DFT results

[HSE06] AlN, Cr substitutional on Al (Cr_Al), charge -2, spin 5/2, about C3v symmetry, nucleus: Al with 4 N at 1.82 to 1.91 Å, 3.16 Å from the atom with the most spin, mean of 3 alike: quadrupole coupling eQVzz/h of ²⁷Al = -5.80 MHz, field-gradient asymmetry η = 0.05, net spin on the atom (in its Voronoi cell) = 0.011 electrons, net s spin on the atom (in its PAW sphere) = 0.002 electrons, net p spin on the atom (in its PAW sphere) = 0.002 electrons, net d spin on the atom (in its PAW sphere) = 0.003 electrons
[PBEsol on HSE06 geometries] alpha-Al2O3, Ru at an interstitial site (Ru_i), charge +3, spin 1/2, about C1 symmetry, nucleus: Al with 6 O at 1.80 to 2.12 Å, 3.49 Å from the atom with the most spin: quadrupole coupling eQVzz/h of ²⁷Al = 2.97 MHz, net spin on the atom (in its Voronoi cell) = 0.003 electrons